Within optPBE-vdW, Co on the Cu site (Co$_{Cu}$) in orthorhombic Ni$_3$CuAl$_4$ [Pmmm] (substitution level 1/4) is found to have an electronic DOS in a window of about ±0.4 eV centered on the Fermi energy of 0.395 states/eV per atom.
Ti2CrCo [Fm-3m] was studied in PBEsol, where its a-axis lattice constant equals 5.905 Å, its density equals 6.666 g/cm^3, its average distance from each atom to its closest neighbor equals 2.557 Å and its closest atom–atom distance equals 2.557 Å.
monoclinic Mn$_2$Pd$_3$Au$_6$ [C2/m] was studied in PBEsol, where its closest atom–atom distance equals 2.776 Å.
Within PBEsol, a neutral Fe antisite on the Ni site (Fe$_{Ni}$) in tetragonal MoFeRhNi [I$\bar{4}$m2] (36-atom cell, chemical potentials of the pure elements) is found to have a formation energy of 0.3 eV.
A neutral Ga antisite on the vanadium site (Ga$_{V}$) in Heusler VRu$_2$Ga (32-atom cell, chemical potentials of the pure elements) was studied in PBEsol, where its formation energy equals 0.7 eV.
Within AM05, tetragonal PtAu$_4$ [I4/m] is found to have an electronic DOS in a window of about ±0.2 eV centered on the Fermi energy of 0.329 states/eV per atom.
Within r2SCAN, a (111)-oriented cubic Sc$_6$In$_2$O surface [Fm$\bar{3}$m] (10.3 Å thick film) is found to have an average distance from each atom to its closest neighbor of 2.431 Å, a film thickness (nucleus to nucleus) of 7.851 Å and a closest atom–atom distance of 2.205 Å.
Within HSE06+D3(BJ), W2N3 [P63/mmc] is found to have an electronic DOS in a window of about ±0.2 eV centered on the Fermi energy of 0.280 states/eV per atom.